Calculated properties

r2SCAN+rVV10 gives the removal of one surface atom as H2O(g) on α-quartz SiO2(0001) with 9.7 F per nm², after adsorbing 5.6 HF per nm² (1.44 nm² cell) (remark: not checked against measurements; a rebuilt layer, which a real surface needn't reach; an upper bound) a ΔE$_{removal}$ at the most favorable site found, with any ligands drawn from the surface of 1.04 eV.

HSE06//r2SCAN+rVV10 gives hydrogen-terminated diamond(100) (2×1), a single H on every dimer atom, after 4.0 HCl per nm² have adsorbed (1.01 nm² surface cell) (remark: a rebuilt layer, which a real surface needn't reach; r2SCAN+rVV10 missed its lab check on level shifts) a ΔE$_{vac}$ vs. the unmodified surface (referenced to the potential deep in the slab) of 0.75 eV.

HSE06 on r2SCAN geometries predicts that a Zn atom (bonded to 4 O; 3.96 Å from the defect) at interstitial H (charge -1; as a hydroxyl; nearest metals Zn at 2.2 Å, Zn at 2.4 Å, Zn at 2.4 Å, Zn at 2.5 Å and Zn at 2.6 Å) in amorphous Ga-Zn oxide (Ga:Zn = 1:2) (remark: such values missed their lab check; a learned potential made the glass; metals trap two of the electrons, and in HSE06 such forms are almost never as stable as charge +1; includes a lasting rearrangement of the glass) has an electric quadrupole interaction constant C_Q(⁶⁷Zn) of 27.5 MHz.

RPBE//rev-vdW-DF2 gives the reaction N2H4* → 2 NH2* on Mo(321) precovered with 1.2 PhEt per nm² (1.67 nm² cell, PhEt: ethylbenzene) (remark: the clean surface's cell may differ in width) a TS energy shift, covered minus clean surface, gas-referenced of 0.32 eV.

r2SCAN+rVV10 predicts that a loss peak (mostly the O-H stretch of OH bonded to Si) in the infrared difference spectrum (after less before, reacting groups only, field normal to the surface, 20 cm-1 line width) of the step O-H* + SiMe3(NMe2) → O-SiMe3* + HNMe2 on Si$_{0.5}$Ge$_{0.5}$(100) with every dimer's Si capped by OH and its Ge by H, the OH groups on alternate sides of the row (cell area 1.2 nm²) (remark: not checked against measurements; one random arrangement of the alloy; the product may have lower forms) has an equivalent single-line IR intensity of the bleach (peak-height basis, per cell) of 44 km/mol.

PBEsol (partly with r2SCAN force constants) + T-matrix and Boltzmann transport predicts that interstitial Co in α-Al2O3 in R-3c (charge +1, 2 unpaired electrons, no free-carrier scattering, 1e20 defects/cm³, 300 K, relaxation-time approximation) (remark: the same calculation in r2SCAN missed its lab check on dopants that give free carriers; the defect's scattering is probably a little low; leaves out scattering by the defect's spin or reorientation) has a frequency below which phonons carry 50% of the heat of 3.9 THz and a phonon MFP Λ at κ$_{cum}$/κ$_L$ = 50% of 48 nm.

DFT (r2SCAN) predicts that an O atom (bonded to 4 In; 3.78 Å from the defect) at interstitial H (charge -1; as a hydroxyl; nearest metals In at 2.5 Å, Ga at 2.7 Å, In at 2.8 Å, In at 2.8 Å and Ga at 2.9 Å) in a-In-Ga-O (cation ratio In:Ga = 2:1) (remark: not checked against measurements; a learned potential made the glass; it may ionize in a larger cell; metals trap two of the electrons, and in HSE06 such forms are almost never as stable as charge +1; includes a lasting rearrangement of the glass; without the cell's charged background, about 0.2 eV higher per unit of positive charge; with the core hole its sign may differ) has an O 1s binding energy shift without final-state effects, relative to the O average in the defect-free film of -0.06 eV and an initial-state O 1s core-level binding energy shift relative to the same atom in the defect-free structure of 0.00 eV.

r2SCAN ΔSCF on r2SCAN+rVV10 geometries predicts that a C atom (bonded to 2 C and N) of intact adsorbed aniline on pristine β-Ga$_2$O$_3$(010) (surface coverage 0.73 nm⁻²) (remark: its lab check passed, but had no case like this; the surface is metastable, as it has a lower form) has a binding energy E$_b$ of the carbon 1s level with respect to the vacuum level of the surface without adsorbates (calibrated to one measured line) of 292.14 eV.

RPBE gives the Mg-decorated Σ7(321)/[$\bar{1}$11] STGB in fcc-Rh (GB solute coverage = 1.23 atoms nm⁻²) (remark: the same calculation in r2SCAN missed its lab check) an E$_{seg}$ at the most stable site (reference: most stable site in bulk Rh, negative = bound) of -0.19 eV.

r2SCAN+rVV10 gives a gain peak (mostly the N-H stretch of hydrogen-bonded NH2 bonded to Hf and Si) in the infrared difference spectrum (after less before, reacting groups only, field normal to the surface, 20 cm-1 line width) of the step N-HfCl2(NH2)* + NH3 → N-HfCl(NH2)2* + HCl (earlier: HfCl4 binds at N-H and loses Cl as HCl, then NH3 replaces the grafted group's Cl with NH2, releasing HCl) on β-Si3N4(0001) with 6.0 NH2 and 6.0 NH per nm² (1.5 nm² cell) (remark: not checked against measurements; the product may have lower forms) an IR intensity gain per cell, expressed as a single line of equal peak height of 13 km/mol.

ωB97X-D3(BJ) predicts that the product complex of the gas-phase ligand exchange AlF3 + Al(N(CH3)2)3 → Al(N(CH3)2)F2 + Al(N(CH3)2)2F (spin singlet) has a S$_{rel}$ (298 K, 1 bar, separated reactants as zero) of -186.0 J/(mol K), a r(Al–N) for the extra bond linking the two reactants of 1.91 angstrom, a Mayer bond order of the additional Al–N bond between the two reactants of 0.71 and a Hirshfeld group charge Q of the atoms originating from the first reactant of -0.37 e.

RPBE on r2SCAN geometries gives Cu in solid solution in NbSi$_2$ in P6$_2$22, No. 180 (Δμ$_i$ ≤ 0 and vacancy E$_f$ ≥ 0 as the only bounds on the rich limits, no limits from other compounds) (remark: not checked against measurements) a Nb-rich equilibrium activation enthalpy of interstitial diffusion, with its most stable site as the zero of energy of 3.31 eV and a Si-rich equilibrium activation enthalpy of interstitial diffusion, with its most stable site as the zero of energy of 2.52 eV.

r2SCAN+rVV10 on r2SCAN geometries predicts that cleavage through a sheet of interstitial H in the (111) plane of CoSi2 in Fm-3m (fluorite-type structure, 2.05 H per nm² or 1 per 4 primitive cells of the plane, neutral cell, cut between atomic planes 1.53 Å apart, with Si outermost on both sides) (remark: not checked against measurements; the guest affects this cut only indirectly) has a change in rigid work of separation per H atom relative to the pure crystal of -0.13 eV, a peak cohesive stress in unrelaxed cleavage, approximated by the stress at r2SCAN's peak-stress opening of 31.5 GPa and a relative change in maximum cleavage stress with respect to the pristine crystal, estimated at the separation where the r²SCAN traction peaks of -1.1 %.

DFT (r2SCAN) gives Si$_3$Ge:C (P-4m2, [C] = 1.9×10²⁰ cm⁻³, 1.56% of Ge sites) (ordered alloy, periodically repeated neutral dopants, lattice constants fixed at the undoped r2SCAN values, no SOC) (remark: not checked against measurements) a number of free carriers each dopant contributes to the host bands of 0.00.

HISS predicts that interstitial O near the interface of amorphous Hf0.5Zr0.5O2 on amorphous SiO2 (4.0 Å into the amorphous Hf0.5Zr0.5O2 from interface 1, bonded to 3 Hf + 1 O at charge +2, bonded to 1 Hf + 1 Si at charge -2) (remark: one site in one model; includes a wider rearrangement of the stack; the defect moves or rebonds away from this site; not converged with the cell's size; the same calculation in HSE06 missed its lab check) has an effective Hubbard correlation energy U of the defect at charge +1 of -0.62 eV.

rev-vdW-DF2 gives the sublimation 1/4 Zn4(C5H9O)4(Et)4(s) → ZnC7H14O(g) (C5H9O has SMILES [O-]CC1CCC1) (molecular crystal, SG I41/a, 2 f.u./primitive cell) (remark: this method missed its lab check on differences between like compounds; this functional's sublimation energies depend on the pseudopotentials) a static energy of sublimation ΔE$_{sub}$, phonons and molecular vibrations excluded of 155.8 kJ mol⁻¹ and an enthalpy of sublimation at 298 K of 151.2 kJ mol⁻¹.